When the 119Sn Mössbauer spectrum of RbScSnTe3 in P21/m is calculated with r2SCAN+rVV10, the chemical isomer shift of tin relative to SnO$_{2}$ or CaSnO$_{3}$ is 2.79 mm/s, the QS(Sn) is 0.71 mm/s, the EFG V$_{zz}$ (Sn) is -8.34 ×10²¹ V/m² and the EFG asymmetry (Sn) is 0.41.
When the 119Sn Mössbauer spectrum of SnAg$_{2}$KF$_{8}$ in P2/m is calculated with r2SCAN meta-GGA, the chemical isomer shift of tin relative to SnO$_{2}$ or CaSnO$_{3}$ is -0.23 mm/s, the QS(Sn) is -0.62 mm/s, the EFG V$_{zz}$ (Sn) is 7.38 ×10²¹ V/m² and the EFG asymmetry (Sn) is 0.25.
When the 119Sn Mössbauer spectrum of SnMgK$_{2}$Cl$_{6}$ in P2$_{1}$/c is calculated with r2SCAN+rVV10, the chemical isomer shift of tin relative to SnO$_{2}$ or CaSnO$_{3}$ is 4.40 mm/s, the QS(Sn) is 0.08 mm/s, the EFG V$_{zz}$ (Sn) is -0.92 ×10²¹ V/m² and the EFG asymmetry (Sn) is 0.83.
When the 119Sn Mössbauer spectrum of SnSc$_{4}$SiN in Cmcm is calculated with r2SCAN meta-GGA, the chemical isomer shift of tin relative to SnO$_{2}$ or CaSnO$_{3}$ is 1.77 mm/s, the QS(Sn) is 0.34 mm/s, the EFG V$_{zz}$ (Sn) is -4.05 ×10²¹ V/m² and the EFG asymmetry (Sn) is 0.23.
When the 119Sn Mössbauer spectrum of ScZr3Sn in P-1 is calculated with r2SCAN meta-GGA, the chemical isomer shift of tin relative to SnO$_{2}$ or CaSnO$_{3}$ is 1.61 mm/s, the QS(Sn) is 0.43 mm/s, the EFG V$_{zz}$ (Sn) is -4.78 ×10²¹ V/m² and the EFG asymmetry (Sn) is 0.70.
We ran r2SCAN+rVV10 on the 119Sn Mössbauer spectrum of SnSb$_{3}$ in Pmm2 and found that its chemical isomer shift of tin relative to SnO$_{2}$ or CaSnO$_{3}$ is 2.53 mm/s, its QS(Sn) is -0.22 mm/s, its EFG V$_{zz}$ (Sn) is 2.64 ×10²¹ V/m² and its EFG asymmetry (Sn) is 0.00.
We ran r2SCAN+rVV10 on the 119Sn Mössbauer spectrum of PtSn3S8 in R-3m and found that its chemical isomer shift of tin relative to SnO$_{2}$ or CaSnO$_{3}$ is 1.19 mm/s, its QS(Sn) is -0.38 mm/s, its EFG V$_{zz}$ (Sn) is 4.40 ×10²¹ V/m² and its EFG asymmetry (Sn) is 0.42.
We ran r2SCAN+rVV10 on the 119Sn Mössbauer spectrum of SnTe in Pnma and found that its chemical isomer shift of tin relative to SnO$_{2}$ or CaSnO$_{3}$ is 3.27 mm/s, its QS(Sn) is 0.74 mm/s, its EFG V$_{zz}$ (Sn) is -8.86 ×10²¹ V/m² and its EFG asymmetry (Sn) is 0.25.
When the 119Sn Mössbauer spectrum of SnGa$_{7}$Sr$_{2}$ in P$\bar{4}$m2 is calculated with r2SCAN meta-GGA, the chemical isomer shift of tin relative to SnO$_{2}$ or CaSnO$_{3}$ is 2.19 mm/s, the QS(Sn) is 1.05 mm/s, the EFG V$_{zz}$ (Sn) is -12.7 ×10²¹ V/m² and the EFG asymmetry (Sn) is 0.00.
We ran r2SCAN+rVV10 on the 119Sn Mössbauer spectrum of SnZnAs$_{2}$ in P$\bar{4}$m2 and found that its chemical isomer shift of tin relative to SnO$_{2}$ or CaSnO$_{3}$ is 1.81 mm/s, its QS(Sn) is 0.08 mm/s, its EFG V$_{zz}$ (Sn) is -0.93 ×10²¹ V/m² and its EFG asymmetry (Sn) is 0.00.
We ran r2SCAN meta-GGA on the 119Sn Mössbauer spectrum of SnAg$_{2}$Y$_{2}$ in P4/mbm and found that its chemical isomer shift of tin relative to SnO$_{2}$ or CaSnO$_{3}$ is 1.86 mm/s, its QS(Sn) is -0.49 mm/s, its EFG V$_{zz}$ (Sn) is 5.94 ×10²¹ V/m² and its EFG asymmetry (Sn) is 0.00.
When the 119Sn Mössbauer spectrum of SnRhTi in P6$_{3}$/mmc is calculated with r2SCAN meta-GGA, the chemical isomer shift of tin relative to SnO$_{2}$ or CaSnO$_{3}$ is 1.46 mm/s, the QS(Sn) is -1.15 mm/s, the EFG V$_{zz}$ (Sn) is 13.8 ×10²¹ V/m² and the EFG asymmetry (Sn) is 0.00.